Computed values

HSE06-D3(BJ)//r²SCAN+rVV10 with a ωB97M-V cluster correction run on otherwise H-saturated Si(001)(2×1) containing rebonded SB steps, reaction SiH3CH3(g) → SiH3* + CH3* (dissociative adsorption) at the two atoms of the upper terrace's last dimer (bare Si and bare Si), slab model with a 4.73 nm² lateral cell (remark: r2SCAN+rVV10 missed its lab check on barriers; a bare dimer is flat rather than buckled in some state) finished: E_a from the adsorbed state = 1.35 eV, energy of the transition state above the separated reactants = 0.93 eV, reverse barrier height E_b,rev = 3.31 eV, overall reaction barrier, maximum energy rise from any state to a subsequent state = 1.35 eV
HSE06-D3(BJ)//r²SCAN+rVV10 run on Ge(110) with a single hydrogen atom chemisorbed on each first-layer germanium atom, etch step (*Ge)(*GeH)GeI2 + HI(g) → (*Ge)GeI3 + *GeH2 (HI breaking the Ge-Ge chain bond; once the site has reacted with 1 HI), simulation box with 1.36 nm² in-plane area (remark: r2SCAN+rVV10 missed its lab check on barriers; a higher saddle may lie on the way; a lower path may exist; other bonds change too; the saddle covers only a later part of the step) finished: E_a (from the adsorbed state) = 1.21 eV, ΔE_TS vs. isolated reactants = 0.84 eV, effective barrier (largest energy rise from an earlier to a later state along the pathway) = 1.21 eV
RPBE//r²SCAN+rVV10 run on α-cristobalite SiO2(101) with a single-silanol density of 4.9 nm⁻², reaction O-H* + Nb(OEt)5 → O-Nb(OEt)4* + EtOH (first ligand exchange), simulation box cross-sectional area: 1.63 nm2 (remark: r2SCAN+rVV10 missed its lab check on barriers) finished: activation energy, taken as the largest minimum-to-saddle rise = 0.13 eV, ΔE_TS (vs. separated reactants) = 0.50 eV, reverse E_a, largest rise from a local minimum to a saddle along the reverse path = 0.48 eV, overall energy barrier including desorption (largest rise from any state to a subsequent one) = 0.50 eV
r²SCAN+rVV10 run on (2×1)-reconstructed diamond(100) surface, each dimer carbon bonded to a single H, etch step (*C)2(*CH)CH + NF2(g) → (*C)2(*CH)C• + NHF2(g) (NF2• taking H), simulation box with 1.01 nm² in-plane area (remark: this method missed its lab check on barriers; semilocal DFT tends to lower or remove radicals' barriers) finished: E_a (from the adsorbed state) = 0.96 eV, ΔE_TS vs. isolated reactants = 0.82 eV, overall energy barrier (largest increase from any state to a subsequent one, including desorption) = 1.46 eV
RPBE//r²SCAN+rVV10 run on (001) surface of monoclinic HfO2, hydroxylated with 7.6 bridging OH per nm², reaction O-H* + O-Si(SiCl3)Cl2* → (O)2Si(SiCl3)Cl* + HCl (later ligand exchange; following O-H* + Si2Cl6 → O-Si(SiCl3)Cl2* + HCl; the grafted Si is bonded to two O and one OH of the surface; SiCl3 = trichlorosilyl), simulation box cross-sectional area: 1.06 nm2 (remark: r2SCAN+rVV10 missed its lab check on barriers; the saddle covers only part of the step; the saddle may be that of another motion) finished: barrier height ΔE‡ = 1.37 eV
rev-vdW-DF2//r²SCAN+rVV10 run on bare β-Si3N4(0001), reaction Ti(NMe2)3* → Ti(NMe2)2* + NMe2* (further dissociation; following Ti(NMe2)4 → Ti(NMe2)3* + NMe2*; the grafted Ti is bonded to three N of the surface), simulation box cross-sectional area: 1.50 nm2 (remark: not checked against measurements; the saddle may be that of another motion) finished: forward barrier relative to the initial state of the path = 0.62 eV, energy barrier in the reverse direction = 0.02 eV
r²SCAN+rVV10 run on bare InAs(110), reaction ZnEt2 → ZnEt* + Et* (dissociative adsorption), 1.57 nm² cell (remark: this method missed its lab check on barriers) finished: E_a from the adsorbed state = 0.32 eV, energy of the transition state above the separated reactants = -0.69 eV, reverse barrier height E_b,rev = 0.52 eV, overall reaction barrier, maximum energy rise from any state to a subsequent state = 0.32 eV
RPBE//r²SCAN+rVV10 run on 3C-SiC(001)-2×1, otherwise covered with H, reaction Br* + H* → HBr(g) (recombinative desorption) at the two atoms of one dimer (Si-Br and Si-H), slab model with a 1.52 nm² lateral cell (remark: r2SCAN+rVV10 missed its lab check on barriers; no saddle was found) finished: E_act = 3.13 eV